Q: What does r²SCAN give for the neutral Rh vacancy in RhY2Si2 (C2/m) (calculated in a cell of 30 atoms)?
A: The mean radial displacement of the defect's first coordination shell (positive outward) is 0.106 Å and the largest host-atom relaxation distance is 0.187 Å.

Task: estimate the r²SCAN result for the neutral Y vacancy (next to 7 Ga and 1 Zn) in Ga2ZnY3 (P-3m1) (calculated in a cell of 36 atoms).
Answer: mean radial displacement of the defect's first coordination shell (positive outward) 0.258 Å and largest host-atom relaxation distance 0.486 Å

Task: estimate the r²SCAN result for a neutral Rb vacancy in RbMg4P2As (P4/mmm) (32-atom cell).
Answer: mean radial displacement of the defect's first coordination shell (positive outward) -0.003 Å and largest host-atom relaxation distance 0.096 Å

Task: estimate the r²SCAN result for the neutral Pt vacancy (site 4 of 5) in Pt12Mn3Hf (P4/mmm) (calculated in a cell of 32 atoms).
Answer: mean radial displacement of the defect's first coordination shell (positive outward) -0.032 Å and largest host-atom relaxation distance 0.071 Å

Q: What does r²SCAN give for the neutral Ag vacancy in Cu5AgNi (I4mm) (calculated in a cell of 35 atoms)?
A: The mean radial displacement of the defect's first coordination shell (positive outward) is -0.071 Å and the largest host-atom relaxation distance is 0.224 Å.

Q: What does r2SCAN+D3(BJ) give for the neutral Mo vacancy (site 2 of 4) in ordered MoS1.75Te0.25 (Cm) (calculated in a cell of 24 atoms)?
A: The mean radial displacement of the defect's first coordination shell (positive outward) is 0.044 Å and the largest host-atom relaxation distance is 0.737 Å.

Q: What does r²SCAN give for neutral Ga on the Ca site (14-fold site) in Ga2MgCa5 (Fmmm) (calculated in a cell of 32 atoms)?
A: The mean radial displacement of the defect's first coordination shell (positive outward) is -0.089 Å and the largest host-atom relaxation distance is 0.272 Å.

Q: What does r²SCAN give for the neutral In vacancy (next to 4 Au, 3 Sb and 3 Sn) in SnIn3Au4Sb4 (Cm) (calculated in a cell of 36 atoms)?
A: The mean radial displacement of the defect's first coordination shell (positive outward) is -0.059 Å and the largest host-atom relaxation distance is 0.190 Å.